Computed values

r2SCAN+rVV10 gives KSbSe₂ (P-1, no. 2) a hole effective mass at 7° from [111] of 1.5 m_0, a hole effective mass at 16° from the b axis of 4.4 m_0 and a hole effective mass at 18 degrees from the crystallographic a direction of 6.5 m_0.
r2SCAN+U gives BaF₆Mo (P-1, no. 2) a hole effective mass at 21° from [111] of 16 m_0, a hole effective mass at 15° from [10−1] of 21 m_0 and a hole effective mass at 19° from the b axis of 48 m_0.
r2SCAN+U predicts that CrF₆K (R-3, no. 148) has a m* of holes parallel to the (001) plane of 14 m_0 and a c-axis hole effective mass of 16 m_0.
r2SCAN+rVV10 gives K3Au3As2 (R-3m) a m* of holes parallel to the (001) plane of 0.44 m_0 and a c-axis hole effective mass of 2.5 m_0.
r2SCAN+rVV10 gives Bi₂NaSe₆U (R3, no. 146) a m* of holes parallel to the (001) plane of 0.64 m_0 and a c-axis hole effective mass of 0.79 m_0.
r2SCAN+rVV10 predicts that Br₄GeMg (C2/m, no. 12) has a hole eff. mass (13° from ab-plane normal) of 0.53 m_0, a hole effective mass at 13 degrees from the crystallographic a direction of 1.6 m_0 and a b-axis hole mass mh,b of 1.8 m_0.
r²SCAN gives B₂O₆SiSr (R-3, no. 148) a m* of holes parallel to the (001) plane of 2.3 m_0 and a c-axis hole effective mass of 6.9 m_0.
r2SCAN+rVV10 predicts that ordered Sb₂Se₁.₅S₁.₅ (P2₁/m, no. 11) has a hole mass 5° off the bc-plane normal of 0.86 m_0, a b-axis hole mass mh,b of 1.4 m_0 and a hole mass 5° off the c-axis of 1.6 m_0.
r2SCAN+rVV10 predicts that CoCs₂Se₂ (Ibam, no. 72) has a c-axis hole effective mass of 1.7 m_0, a b-axis hole mass mh,b of 12 m_0 and an effective hole mass parallel to a of 20 m_0.
r²SCAN gives Bi₂CuO₁₂Se₄ (P2₁/c, no. 14) a hole mass 3° off the c-axis of 4.1 m_0, a b-axis hole mass mh,b of 5.7 m_0 and a hole mass 3° off the bc-plane normal of 41 m_0.
r²SCAN predicts that CeN₃PuSr (P2₁/m, no. 11) has a b-axis hole mass mh,b of 3.9 m_0, a hole effective mass at 4° from [101] of 5.4 m_0 and a hole effective mass at 19° from [10−1] of 24 m_0.
r2SCAN+rVV10 gives Ag₂Cl₇Zn₂ (C2/m, no. 12) a hole eff. mass (19° from ab-plane normal) of 1.9 m_0, a b-axis hole mass mh,b of 8.1 m_0 and a hole effective mass at 19 degrees from the crystallographic a direction of 9.1 m_0.
r2SCAN+rVV10 predicts that Er₂Na₃NdTe₆ (C2/m, no. 12) has an effective hole mass parallel to a of 0.38 m_0, a b-axis hole mass mh,b of 0.38 m_0 and an effective mass of holes along c* of 2.3 m_0.
r2SCAN+U predicts that MnPO₄·H₂O (C2/c, no. 15) has a hole effective mass at 8° from [101] of 3.7 m_0, a b-axis hole mass mh,b of 4.3 m_0 and a hole effective mass at 13° from [10−1] of 13 m_0.
r2SCAN+rVV10 predicts that Fr3Rb5H8 (R-3m) has a m* of holes parallel to the (001) plane of 0.90 m_0 and a c-axis hole effective mass of 0.69 m_0.
r2SCAN+U predicts that potassium trichloronickelate(II) (KNiCl₃) (P6₃cm, no. 185) has a m* of holes parallel to the (001) plane of 11 m_0 and a c-axis hole effective mass of 6.2 m_0.